First-principles data

Calculations on Ba₄Pt (Pm3̄m, #221) with optB88-vdW yield a density of states within about 0.2 eV of the Fermi level of 0.776 states/eV per atom.

With PBEsol+DMFT, we obtain for ScMnO₃ (P2₁/c, #14) (remark: not the ground state) a theoretical band gap of 1.30 eV.